Simulation summary

1. B2 ZrCo (Pm-3m, No. 221): PBEsol (remark: not the ground state; without LO-TO splitting) highest optical phonon frequency at Γ 184 cm^-1
2. GaMoTa (I4mm, No. 107): HSE06 (remark: without LO-TO splitting) highest optical phonon frequency at Γ 231 cm^-1